[PBEsol ΔSCF on r2SCAN+rVV10 geometries] α-cristobalite SiO2(101) slab carrying 4.9 OCH3 per nm² of surface, C atom (in CH3; bonded to 3 H, and to C of the surface) of reacted AlMe3 (split into C2H6Al (on O) and C2H6 (with CH3 from the slab, with no bond to the surface)), adsorbed at a surface density of 0.61 × 10¹⁴ per cm² (remark: not checked against measurements; other products may be lower): chemical shift of the carbon 1s binding energy relative to carbon bound to 3 H and Al in vapour-phase trimethylaluminium = -0.41 eV